Within PET-OMAD-S (machine-learned potential), Rh8Ru (space group I4/mmm) is found to have an enthalpy of formation of 0.01 eV atom⁻¹.
SnTa2 (space group P6_3/mmc) was studied in GGA-PBEsol, where its enthalpy of formation equals 0.13 eV atom⁻¹.
Pd8Y3La3 (space group R3) was studied in r²SCAN, where its enthalpy of formation equals -0.89 eV atom⁻¹.
CH7P7O4 (space group Pc) was studied in rVV10, where its enthalpy of formation equals -0.40 eV atom⁻¹.